| Formula | Symmetry | Case | Theory | Remark | Result |
|---|---|---|---|---|---|
| Rb2Sn2O3 | R-3m | neutral Sn vacancy, 28-atom cell | DFT-LDA | doubtful: the moment doesn't fit the electron count, so bands are partly filled on this k-mesh | net spin magnetic moment per cell 0.822 μ_B; maximum spin magnetic moment on a single atom 0.070 μ_B |
| CdSn2O3 | C2/m | N substituting for O (next to 1 Cd and 3 Sn), 1 in 18 | PBE+D3(BJ) | - | substitution energy 3.6 eV |
| Fe2PtPd | P4/mmm | (110) surface, 7.7 Å film | EAM (force field) | - | γ_surf 2.2 J/m² |
| Al2 Ga1 In2 N6 Sc1 | Cm | - | GGA-PBE | - | D_calc 5.098 g/cm³; average nearest-neighbor distance ⟨dNN⟩ 1.976 Å; a 5.830 Å; b-axis length 10.07 Å; lattice parameter c 5.352 Å; interaxial angle β in the conventional cell 90.07 deg |